Computed values

Q: What does BEEF-vdW give for Ga substituting for Ge in Y2Rh3Ge (R-3m) (1 in 4) (remark: doubtful: it includes the strain energy of another functional's geometry)?
A: The energy of substitution is 0.1 eV.

Q: What does DFT (PBEsol) give for La2RuRh3Si2P2 (C2)?
A: The enthalpy of formation is -1.1 eV per atom.

Task: estimate the rVV10 result for a free-standing 2D crystal of C3N2H4I (C2/m) (number of layers: 1).
Answer: VBM depth below vacuum 5.5 eV

Q: What does PET-OMat-S (machine-learned potential) give for HfZrTi6Mn4 (I4/mmm)?
A: The vt (polycrystal) is 2.329 km/s and the elastic Debye temperature θD is 313.4 K.

Q: What does PET-OMat-S (machine-learned potential) give for Cs6Pt3CP5 (P1) (close pair)?
A: The binding energy Eb of the defect pair (negative for attraction) is -1.973 eV.

Q: What does DFT (PBEsol) give for Bi substituting for Sn (site 4 of 5) in Sn7Ge2Si7 (P2) (1 in 14)?
A: The energy of substitution is 1.0 eV.

Task: estimate the DFT (PBEsol) result for the (10-11) surface plane of PdNi2 (P-3m1) (film 8.8 angstroms in thickness).
Answer: magnetic moment per atom 0.6 μB per atom

Q: What does r2SCAN meta-GGA give for the (001) surface plane of Al2Ge2O7 (C2/c) (film 9.1 angstroms in thickness)?
A: The VBM depth below vacuum is 8.3 eV.

Task: estimate the rMS-RPBEl result for CaRuO3 (Cmcm) (remark: doubtful: the cells may be in different spin or electronic states, so their differences needn't come from the stated change).
Answer: mean density of states in a window of roughly ±0.4 eV centred on EF 0.635 states/eV per atom

Task: estimate the r²SCAN+SOC result for P substituting for C (next to 6 Zr) in HfZr3C4 (R-3m) (1 in 16) (remark: doubtful: it includes the strain energy of another functional's geometry).
Answer: energy of substitution 0.2 eV

Task: estimate the r2SCAN meta-GGA result for a Zn-for-Ga substitution (site 3 of 3) in Ga3AlAs2Sb2 (Pm) (sublattice concentration 1/12).
Answer: energy of substitution 0.5 eV

Task: estimate the HSE06 hybrid DFT result for neutral Al on the Ti site (site 2 of 3) in Ti5TaAl2C4 (P-3m1) (48-site supercell).
Answer: mean density of states in a window of roughly ±0.4 eV centred on EF 0.267 states/eV per atom